Calculated properties

## BaPt (P63/mmc)
DFT (r2SCAN) results
density: 9.05 g/cm³
energy above competing phases: -43 meV/atom
cohesive energy: 4.75 eV/atom
states at Fermi level: 0.25 per eV per atom

## SrMg2Bi2 (#164)
DFT (r2SCAN) results
density: 5.73 g/cm³
energy above competing phases: -107 meV/atom
cohesive energy: 2.72 eV/atom

## RbLaW2O8 (#12)
r2SCAN+rVV10 results
density: 6.87 g/cm³
energy above competing phases: -23 meV/atom
cohesive energy: 6.52 eV/atom

## Sc5Te8 (#12)
DFT (r2SCAN) results
density: 5.16 g/cm³
energy above competing phases: 28 meV/atom
cohesive energy: 4.30 eV/atom
states at Fermi level: 0.30 per eV per atom

## Na3Os4O12 (#204)
r2SCAN+rVV10 results
density: 7.97 g/cm³
energy above competing phases: 30 meV/atom
cohesive energy: 5.15 eV/atom
states at Fermi level: 0.54 per eV per atom

## ThSi2 (#141)
DFT (PBEsol) results
density: 7.99 g/cm³
energy above competing phases: 9 meV/atom
states at Fermi level: 0.74 per eV per atom
experiment: density 7.79 g/cm³ (α, tetragonal, theoretical density)

## SrSiTeO6 (#149)
DFT (r2SCAN) results
density: 4.88 g/cm³
energy above competing phases: 9 meV/atom
cohesive energy: 5.17 eV/atom

## danburite (CaSi2B2O8)
DFT (r2SCAN) results
density: 2.99 g/cm³
energy above competing phases: -13 meV/atom
cohesive energy: 6.57 eV/atom
experiment: density 3 g/cm³ (danburite, 298 K, specific gravity)

## SrIn2Se2S2 (Fddd)
r2SCAN+rVV10 results
density: 4.69 g/cm³
energy above competing phases: -6 meV/atom
cohesive energy: 3.93 eV/atom

## Zr4Pt2N (Fd-3m)
DFT (r2SCAN) results
density: 10.43 g/cm³
energy above competing phases: 1 meV/atom
cohesive energy: 6.87 eV/atom
states at Fermi level: 0.20 per eV per atom

## Li2CuAlO4 (#10)
DFT (r2SCAN) results
density: 4.22 g/cm³
energy above competing phases: 14 meV/atom
cohesive energy: 4.86 eV/atom

## double perovskite Sr2YbNbO6
r2SCAN+rVV10 results
density: 6.51 g/cm³
energy above competing phases: -43 meV/atom
cohesive energy: 6.36 eV/atom

## brannerite CdV2O6
DFT (r2SCAN) results
density: 4.80 g/cm³
energy above competing phases: -12 meV/atom
cohesive energy: 5.35 eV/atom
experiment: density 4280 kg/m³

## Ba3Lu2O6 (#139)
r2SCAN+rVV10 results
density: 7.29 g/cm³
energy above competing phases: 20 meV/atom
cohesive energy: 6.33 eV/atom

## ScPtSn (#190)
DFT (r2SCAN) results
density: 10.21 g/cm³
energy above competing phases: 28 meV/atom
cohesive energy: 5.40 eV/atom
states at Fermi level: 0.43 per eV per atom

## K4ZrSe4 (P42/nmc)
r2SCAN+rVV10 results
density: 3.03 g/cm³
energy above competing phases: 6 meV/atom
cohesive energy: 3.78 eV/atom

## V5AlC2 (#63), spin polarization neglected
DFT (r2SCAN) results
density: 5.45 g/cm³
cohesive energy: 5.76 eV/atom
states at Fermi level: 0.503 per eV per atom

## Au2InGe (#59)
DFT (r2SCAN) results
density: 11.60 g/cm³
energy above competing phases: 44 meV/atom
states at Fermi level: 0.29 per eV per atom

## BaSiO3 (#19)
DFT (r2SCAN) results
density: 4.41 g/cm³
energy above competing phases: 15 meV/atom
cohesive energy: 6.27 eV/atom
experiment: density 4.399 g/cm³ (orthorhombic, 298 K)

## Nd5Se2S2 (#166)
DFT (r2SCAN) results
density: 6.41 g/cm³
energy above competing phases: 47 meV/atom
states at Fermi level: 0.60 per eV per atom

## Cu3AsTe4 (#121)
r2SCAN+rVV10 results
density: 6.18 g/cm³
energy above competing phases: 13 meV/atom
cohesive energy: 3.22 eV/atom
states at Fermi level: 0.28 per eV per atom

## BeCdSn2As4 (#121)
r2SCAN+rVV10 results
density: 5.53 g/cm³
energy above competing phases: 10 meV/atom
cohesive energy: 3.26 eV/atom

## Ca2V2O7 (#12)
DFT (r2SCAN) results
density: 3.02 g/cm³
energy above competing phases: -47 meV/atom
cohesive energy: 6.05 eV/atom

## 2H-CuFeO2 (#194)
r2SCAN+U results
density: 5.48 g/cm³
energy above competing phases: 7 meV/atom
experiment: CuFeO2 (delafossite, R-3m): density 5.52 g/cm³ (synthetic)